crystal & space group & method & result \\
\hline
In2CrBr8 & C2/m & r2SCAN+U+rVV10 shifted to the HSE06 gap & refractive index along the b axis at 589 nm 1.89; principal refractive index at 589 nm (42° from a) 1.98; n at 589 nm along the indicatrix axis 43° from the crystallographic c axis 2.02 \\
Cs2VF6 & Cmcm & r2SCAN+U shifted to the HSE06 gap & real part of the refractive index for E ∥ a at 589 nm 1.57; refractive index along the b axis at 589 nm 1.59; index of refraction along c at a wavelength of 589 nm 1.55 \\
RbYNiCl6 & P312 & r2SCAN+U+rVV10 shifted to the HSE06 gap & ordinary refractive index at 589 nm 1.71; index of refraction along c at a wavelength of 589 nm 1.68 \\
TlNpTaO6 & Imma & r2SCAN shifted to the HSE06 gap & real part of the refractive index for E ∥ a at 589 nm 2.20; refractive index along the b axis at 589 nm 2.22; index of refraction along c at a wavelength of 589 nm 2.20 \\
Rb2SeS3 & C2/c & r2SCAN+rVV10 shifted to the HSE06 gap & n at 589 nm along the indicatrix axis 56° from the crystallographic c axis 2.26; principal refractive index at 589 nm (26° from a) 2.03; refractive index along the b axis at 589 nm 2.71 \\
C4H18N2O9P2 & P-1 & r2SCAN+rVV10 shifted to the HSE06 gap & principal refractive index at 589 nm (41° from a) 1.53; n at 589 nm along the indicatrix axis 39° from the crystallographic c axis 1.55; refractive index for 589 nm light polarised at an angle of 41° to the b-axis 1.56 \\
C7H12O6 & P2_1 & r2SCAN+rVV10 shifted to the HSE06 gap & principal refractive index at 589 nm (13° from a) 1.54; refractive index along the b axis at 589 nm 1.60; n at 589 nm along the indicatrix axis 21° from the crystallographic c axis 1.60 \\
Cs2Pa3ReO12 & R-3m & r2SCAN shifted to the HSE06 gap + spin-orbit coupling & ordinary refractive index at 589 nm 2.11; index of refraction along c at a wavelength of 589 nm 2.10 \\